Computed values

crystal	symmetry	case	functional	remark	result
rhodium	#225	vacancy-mediated migration of osmium, on Rh's site, paired with a vacancy of Rh	DFT (r2SCAN)	this method missed its lab check on differences between solutes	diffusion activation energy at the equilibrium vacancy concentration 4.41 eV; diffusion activation energy at constant vacancy concentration 2.56 eV
hydrolytic cleavage of the hafnium–oxygen bond of the HfO<sub>2</sub> model compound Hf(OH)<sub>3</sub>-OHf(OH)<sub>3</sub> by H2O in an aqueous medium	-	no further explicit waters, etchant at 1 mol/L, hydrolysis	r2SCAN-D4/SMD//B3LYP-D4	this method missed its lab check; the metal has fewer neighbors than in many solids, so may react far more easily than its film; the metal may hold too few waters; ωB97M-V's barriers on metals are below measured ones; forms with a further bridge, which can be much lower, were left out	largest free energy barrier at 25 °C measured from the reactants or any preceding minimum 50.0 kJ/mol; common logarithm of the transition-state theory (TST) rate per bond per second in pure water at 25 °C 4.0
HF<sub>2</sub>⁻-mediated Si–N bond breaking in the Si(NH<sub>2</sub>)<sub>2</sub>(OH)-NHSiH<sub>3</sub> cluster model of silicon nitride in water	-	2 further explicit waters, etchant at 1 mol/L, associative path	B3LYP-D4/C-PCM	this method missed its lab check; probably overstates the barrier, as another protonated group would leave first; ωB97M-V's Si-N barriers are far below those from measured etch rates	ΔG at 25 °C from the lower to the upper of the two points defining the ωB97M-V barrier 79.3 kJ/mol
3C-SiC	F-43m	P on Si's site next to a vacancy of Si, 3C polytype, charge 0, spin 3/2, about Cs symmetry, nucleus: Si with 4 C at 1.84 to 1.90 Å, 1.84 Å from the atom with the most spin	PBEsol on HSE06 geometries	-	atomic spin population (Voronoi partitioning) 0.014 electrons
HfO<sub>2</sub>(-111) (monoclinic, hydroxylated, 2.3 terminal OH nm⁻² + 2.3 bridging OH nm⁻²)	-	C atom (in C2H6GaO; bonded to 3 H and C) of the adsorbed product of the step O-GaEt2* + H2O → O-GaEt(OH)* + C2H6 (earlier: GaEt3 binds at O-H and loses Et as C2H6), coverage 0.76 per nm²	HSE06 ΔSCF on r2SCAN+rVV10 geometries	its lab check passed, but had no case like this; the product may have lower forms	E<sub>B</sub>(C 1s) (adsorbate-free surface E<sub>vac</sub> = 0, calibrated to one experimental line) 290.18 eV
aqueous reaction in which H<sub>2</sub>SO<sub>5</sub> oxidizes the germanium cluster model GeH<sub>2</sub>(GeH<sub>3</sub>)-H at its Ge–H bond	-	3 further explicit waters, etchant at 1 mol/L, its parts already together, one-step oxidation	PBE0-D3(BJ)/SMD//B3LYP-D4	this method missed its lab check	Gibbs free energy of the reactant complex relative to the separated reactants at 25 °C 25.0 kJ/mol; ΔG‡ relative to separated reactants for Ge-O bond formation, H-O bond formation, Ge-H bond breaking, O-O bond breaking and H transfer, 25 °C 90.7 kJ/mol; G(product complex) − G(separated reactants) at 25 °C -366.8 kJ/mol
non-crystalline In-Ga oxide of metal composition In:Ga = 1:2	-	O atom (neighbours Ga at 1.82 Å (which has 4 O), Ga at 1.94 Å (5 O), Ga at 1.96 Å (5 O); 2.17 Å from the defect) at an O vacancy (charge +2; the missing O was bonded to 2 In and 1 Ga; nearest metals Ga at 2.1 Å, In at 2.2 Å, In at 2.4 Å, Ga at 2.9 Å and Ga at 3.4 Å), 1 eV broadening, energy scale calibrated to ZnO's measured peak	LAK with a full core hole on r2SCAN geometries	such values missed their lab check; a learned potential made the glass	O K-edge onset energy (σ = 0.25 Mb) 532.67 eV; centroid energy of the O K-edge absorption spectrum between 528 and 548 eV 538.81 eV; location of the 1st of 3 maxima in the O K-edge absorption cross-section 535.0 eV; O K-edge XAS peak position (peak 2 of 3) 541.0 eV; E<sub>peak</sub> (O K-edge absorption, peak 3 of 3) 546.2 eV
S diffusion along the coincidence interface of Ir(111) with N-terminated WC-type TaN(0001)	-	matched at 16:13 surface cells, rotated by 13.9°, TaN strained by 2.7% and 2.7%	DFT (PBEsol)	the same calculation in r2SCAN missed its lab check; an idealized interface	Q along [-101] (formation + migration) 1.90 eV; Q along [1-21] (formation + migration) 1.90 eV; change in diffusion activation energy from bulk to boundary (direction of lowest activation energy) -1.12 eV; Q<sub>gb</sub>,min − Q<sub>bulk</sub> + E<sub>seg</sub> -3.60 eV
Ga vacancy near the pseudomorphic Al<sub>0.5</sub>Ga<sub>0.5</sub>N/GaN(0001) interface	-	3.6 Å into the GaN from interface 1, the Ga face, (0001), of GaN against Al0.5Ga0.5N, at a site bonded to 4 N	DFT (r2SCAN)	one site in one model; one charge is only metastable; the defect moves or rebonds away from this site; a broken-symmetry spin state; the same calculation in HSE06 missed its lab check	(+2/+1) charge transition level above the VBM of GaN -0.05 eV
gas-phase dissociative ionization e⁻ + Mg(NHMe)(NEtMe) → Mg(NEtMe)⁺ (rearranged) + NHMe + 2 e⁻	-	-	r2SCAN-D4//ωB97X-D3(BJ)	not checked against measurements	0 K thermochemical threshold energy 9.57 eV
adsorbed Al(CH<sub>3</sub>)<sub>2</sub> on Al-terminated RuAl(100) carrying 5.6 pre-adsorbed Cl per nm²	-	1.07 nm² cell	r2SCAN+rVV10//rev-vdW-DF2	the same calculation in rev-vdW-DF2 missed its lab check on clean surfaces; the search may have missed a lower arrangement of the layer	formation energy referenced to solid Al and gas-phase CH<sub>4</sub> and H<sub>2</sub> -0.47 eV; shift in adsorption energy vs. the clean surface (positive if weaker) -1.35 eV
SiH2CH3 adsorbed on Si-terminated tetragonal WSi2(112) precovered with 12.9 O per nm²	-	1.24 nm² cell	r2SCAN+rVV10//rev-vdW-DF2	the same calculation in rev-vdW-DF2 missed its lab check on clean surfaces; the surface itself rearranges; an adsorbed state may be short-lived; may include a further rebuilding of the surface	shift in adsorption energy vs. the clean surface (positive if weaker) 0.71 eV
aqueous cleavage, by acid hydrolysis with H<sub>3</sub>O⁺, of the Sc-O bond of Sc(OH)<sub>2</sub>(H<sub>2</sub>O)-OSi(OH)<sub>3</sub> in a cluster model of scandium silicate	-	3 further explicit waters, etchant at 1 mol/L, hydrolysis	ωB97M-V/SMD//B3LYP-D4	this method missed its lab check; the change with temperature is unreliable; the metal has fewer neighbors than in many solids, so may react far more easily than its film; the metal may hold too few waters; ωB97M-V's barriers on metals are below measured ones; forms with a further bridge, which can be much lower, were left out	largest free energy barrier at 80 °C measured from the reactants or any preceding minimum 60.6 kJ/mol; log10 of the reaction rate per bond in 1/s from the Eyring equation at 80 °C with 1 M etchant 3.9; largest free energy barrier at 160 °C measured from the reactants or any preceding minimum 63.0 kJ/mol; log10 of the reaction rate per bond in 1/s from the Eyring equation at 160 °C with 1 M etchant 5.4
Si dangling bond (backed by two Si and one O) with added NH2 near the interface of HfO2/SiO2 on Si(001)	-	0.5 Å into the Si from interface 4, the lower (001) face of Si against SiO2	DFT (r2SCAN)	one site in one model; the site was built around H, so may be tight; a lower structure may be missing; its depth differs with its charge; not checked against measurements	passivation reaction energy (negative = exothermic) with N<sub>2</sub> and H<sub>2</sub> molecules as reservoirs, E<sub>F</sub> at mid-gap of Si -2.81 eV; defect passivation energy with NH<sub>3</sub> as the reactant and 1/2 H<sub>2</sub> as the byproduct (Fermi energy at the center of the silicon bandgap, negative if exothermic) -1.82 eV
gas-phase protolytic ligand exchange SiH<sub>2</sub>(N(CH<sub>3</sub>)<sub>2</sub>)(OH) + H<sub>2</sub>O → SiH(N(CH<sub>3</sub>)<sub>2</sub>)(OH)<sub>2</sub> + H<sub>2</sub>	-	-	PW6B95-D3(BJ)//ωB97X-D3(BJ)	-	enthalpy of reaction at 298 K -107.0 kJ/mol
monoclinic zirconia	-	technetium substitutional on zirconium (Tc<sub>Zr</sub>), charge 0, spin 3/2, about C1 symmetry, nucleus: Zr with 7 O at 2.06 to 2.29 Å, 3.36 Å from the atom with the most spin	PBEsol on HSE06 geometries	-	atomic spin population (Voronoi partitioning) 0.013 electrons
Cu(110) (clean surface)	-	ordered monolayer of the phosphonic acid C8H19O3P (R-PO(OH)2 → RPO3H* + ½ H2, R = octyl), 3.72 molecules per nm², 1 per cell	BEEF-vdW on rev-vdW-DF2 geometries	this kind of calculation missed its lab check; such changes were mostly too negative; a thicker slab binds a little more weakly	ΔWF upon coating -0.53 eV
gaseous CrO2H(NMe2)	-	name: (dimethylamido)hydridodioxochromium	CCSD(T)//ωB97X-D3(BJ)	not checked against measurements; a large triples correction; spin-contaminated	vertical IP 10.53 eV
reaction Ti(N(CH3)2)3Cp(g) + 2 SiHCl3(g) → TiSi(s) + SiCl4(g) + 4 C2H4(g) + 3 HCN(g) + 2 H2(g) + 2 HCl(g)	-	-	rev-vdW-DF2	this method missed its lab check, putting depositions too far uphill	electronic reaction energy ΔE<sub>r</sub> 9.61 eV; Δ<sub>r</sub>G at 200 °C, p<sub>i</sub> = 1 bar for every gas 2.35 eV; Δ<sub>r</sub>G at 300 °C, p<sub>i</sub> = 1 bar for every gas 1.03 eV; Δ<sub>r</sub>G at 400 °C, p<sub>i</sub> = 1 bar for every gas -0.28 eV
Ir_2 supported on Si(100)(2×1)-H, two H per dimer (one on each dimer atom)	-	lowest form found, including any reaction with the surface	rev-vdW-DF2	the same calculation in r2SCAN+rVV10 missed its lab check; an atom lies within the surface; the lowest form lies wholly beneath the top layer; it reacts with the surface, and a lower structure may well be missing	island binding energy per atom with respect to well-separated adatoms (> 0 if bound) 0.27 eV
non-crystalline In-Ga oxide of metal composition In:Ga = 1:1	-	In atom (bonded to 6 O at 2.01 to 2.56 Å), defect-free, quenched sample 7	HSE06 on r2SCAN geometries	such values missed their lab check, which had only other elements; a learned potential made the glass	indium-115 quadrupolar coupling C_Q -529 MHz
HZO	#4	rhenium substitutional on zirconium (Re<sub>Zr</sub>), an ordered alloy	r2SCAN with HSE06 band edges	spin-orbit coupling matters here, and is left out; less sure for a partly filled d or f shell; a charge may not be stable; the host's gap may be too narrow	charge-state transition level (1-/2-) referenced to the VBM 4.64 eV; charge-state transition level (1-/2-) under the CBM 1.06 eV; charge-state transition level (2-/3-) referenced to the VBM 4.73 eV; charge-state transition level (2-/3-) under the CBM 0.97 eV
gallium arsenide	-	tin–vacancy defect pair (Sn<sub>Ga</sub>–v<sub>Ga</sub>), in its lowest form at each charge	DD-r2SCAN	-	relaxation volume in charge state -1 with the Fermi level at the valence band maximum -3.5 Å^3; charge-state -1 relaxation volume, Fermi level pinned to the conduction band edge -21.7 Å^3; minimum dE_f/dε over defect orientations for biaxial tensile strain in the (001) plane, q = -1, E<sub>F</sub> at the VBM 8 meV/%; max. slope of formation energy vs. (001) biaxial tensile strain across orientational variants of the defect, q = -1, E<sub>F</sub> = VBM 29 meV/%; strain derivative of the defect formation energy for uniaxial stress along [110] (tensile strain positive), charge state -1, E<sub>F</sub> at the VBM, minimum over defect orientations -17 meV/%; formation energy change per unit tensile strain under [110] uniaxial stress, highest value over orientations, q = -1, E<sub>F</sub> at the valence band maximum 35 meV/%
gaseous TaFCl2	-	name: dichlorofluorotantalum	G0W0@ωB97X-D3(BJ)//ωB97X-D3(BJ)	not checked against measurements; a ground state's spin is unsure; spin-contaminated	binding energy of the occupied level numbered 7 from the HOMO, degenerate sets counted once 17.0 eV; binding energy of the occupied level numbered 8 from the HOMO, degenerate sets counted once 25.4 eV; binding energy of the occupied level numbered 9 from the HOMO, degenerate sets counted once 36.6 eV